1. Rb3Bi2SbTe6 (space group C2/m): r2SCAN+rVV10 m_e* along a 0.13 mₑ, electron mass parallel to the b-axis 0.13 mₑ, m_e* (⊥ ab) 1.3 mₑ
2. Gd4NCl5 (space group C2/m): r2SCAN electron mass parallel to the b-axis 0.12 mₑ, electron effective mass along the c axis 1.7 mₑ, effective mass of electrons normal to the (100) plane 15 mₑ
3. TiVO4 (space group P21/c): r2SCAN+U electron effective mass along the c axis 0.53 mₑ, electron mass parallel to the b-axis 2.2 mₑ
4. LaTi4(PO4)6 (space group P1): r2SCAN+U electron effective mass m_e* at 10° from the (001) normal 45 mₑ
5. C6H5BrN2 (space group P21/c): r2SCAN+rVV10 electron effective mass at 6° from the c axis 2.4 mₑ, effective mass of electrons at an angle of 6° to the normal of the (100) plane 4.3 mₑ, electron mass parallel to the b-axis 9.7 mₑ
6. Sr2GdMoO6 (space group P21/c): r2SCAN+U m_e* (26° from [101]) 1.6 mₑ, electron mass parallel to the b-axis 1.8 mₑ, m_e* (9° from [10−1]) 1.9 mₑ
7. Ac4N2Se2S (space group C2/m): r2SCAN+rVV10 electron mass parallel to the b-axis 0.42 mₑ, electron effective mass at 7° from the c axis 1.0 mₑ, effective mass of electrons at an angle of 7° to the normal of the (100) plane 12 mₑ
8. TlAlCr2O8 (space group C2/m): r2SCAN electron effective mass at 17° from the c axis 2.6 mₑ, effective mass of electrons at an angle of 17° to the normal of the (100) plane 3.7 mₑ, electron mass parallel to the b-axis 4.2 mₑ
9. Ni6OF11 (space group Amm2): r2SCAN+U m_e* along a 3.8 mₑ, electron effective mass along the c axis 5.5 mₑ
10. Al2TeSCl2 (space group Cm): r2SCAN+rVV10 electron mass parallel to the b-axis 0.19 mₑ, electron effective mass at 13° from the c axis 1.6 mₑ, effective mass of electrons at an angle of 13° to the normal of the (100) plane 4.5 mₑ
11. Na4VO4(OH) (space group Pnma): r2SCAN m_e* along a 7.6 mₑ, electron mass parallel to the b-axis 8.0 mₑ, electron effective mass along the c axis 8.5 mₑ
12. BaCa2GeBr8 (space group P2/m): r2SCAN+rVV10 effective mass of electrons in the [10−1] direction 0.32 mₑ, m_e* (2° from [101]) 4.0 mₑ
13. high-pressure spodumene (LiAlSi2O6): r2SCAN electron mass parallel to the b-axis 0.46 mₑ, electron effective mass m_e* at 23° from the (001) normal 0.47 mₑ, m_e* (3° from [10−1]) 0.49 mₑ
14. C21H40N8O11 (space group P1): r2SCAN+rVV10 effective mass of electrons (5° from the normal to the a–c plane) 32 mₑ
15. thortveitite-type cadmium diarsenate: r2SCAN effective mass of electrons at an angle of 5° to the normal of the (100) plane 0.30 mₑ, effective mass of electrons in the plane perpendicular to that direction 0.32 mₑ
16. YAc2MoO6 (space group P21/c): r2SCAN+U electron mass parallel to the b-axis 1.1 mₑ, electron effective mass m_e* at 12° from the (001) normal 3.2 mₑ, electron m* at 12° relative to the a axis 4.6 mₑ
17. yttrium thiophosphate (space group P-1): r2SCAN+rVV10 electron m* at 26° relative to the a axis 0.65 mₑ, effective mass of electrons (21° from the normal to the a–c plane) 0.91 mₑ, electron effective mass at 20° from the c axis 3.7 mₑ
18. Cs2Li2CeS4 (space group C2/m): r2SCAN+rVV10 electron mass parallel to the b-axis 20 mₑ
19. K4CeAc3O8 (space group R-3m): r2SCAN+U conduction-band effective mass parallel to the ab plane 0.45 mₑ, electron effective mass along the c axis 0.47 mₑ
20. Ba2ZnHfS5 (space group Cmc21): r2SCAN+rVV10 m_e* along a 0.24 mₑ, electron effective mass along the c axis 0.87 mₑ, electron mass parallel to the b-axis 3.1 mₑ
21. NaYTeSe (space group R3m): r2SCAN+rVV10 conduction-band effective mass parallel to the ab plane 0.45 mₑ, electron effective mass along the c axis 0.68 mₑ
22. FrYPo2 (space group P63/mmc): r2SCAN+rVV10 conduction-band effective mass parallel to the ab plane 0.45 mₑ, electron effective mass along the c axis 0.57 mₑ
23. MgCrF6 (space group P312): r2SCAN+U conduction-band effective mass parallel to the ab plane 14 mₑ
24. AlSnTaO6 (space group P-31c): r2SCAN conduction-band effective mass parallel to the ab plane 0.73 mₑ, electron effective mass along the c axis 0.66 mₑ
25. ZrNAt (space group Pmmn): r2SCAN+rVV10 electron mass parallel to the b-axis 0.29 mₑ, m_e* along a 0.31 mₑ
26. dolomite (calcium magnesium dicarbonate): r2SCAN conduction-band effective mass parallel to the ab plane 1.7 mₑ, electron effective mass along the c axis 3.2 mₑ
27. YAg5Cl8 (space group I-4): r2SCAN conduction-band effective mass parallel to the ab plane 0.35 mₑ, electron effective mass along the c axis 0.34 mₑ
28. Li2GeSiSe4 (space group Pmn21): r2SCAN electron mass parallel to the b-axis 0.29 mₑ, m_e* along a 0.50 mₑ, electron effective mass along the c axis 0.87 mₑ
29. CsRbAuCl (space group R3m): r2SCAN+rVV10 conduction-band effective mass parallel to the ab plane 0.50 mₑ, electron effective mass along the c axis 0.39 mₑ
30. FeZrBr6 (space group C2/c): r2SCAN+U+rVV10 m_e* along a 3.5 mₑ, electron mass parallel to the b-axis 4.7 mₑ, electron effective mass along the c axis 26 mₑ
31. Ba3Sr3Sb2As4 (space group P-62m): r2SCAN+rVV10 conduction-band effective mass parallel to the ab plane 1.1 mₑ, electron effective mass along the c axis 0.13 mₑ
32. C5H3N3OS (space group C2/c): r2SCAN+rVV10 m_e* (10° from [10−1]) 1.3 mₑ, electron mass parallel to the b-axis 1.8 mₑ, effective mass of electrons at an angle of 25° to the normal of the (100) plane 3.2 mₑ